NiNb2S6 [C2/m], freestanding sheet, 1L by rVV10 => density of states within about 0.2 eV of the Fermi level 0.195 states/eV per atom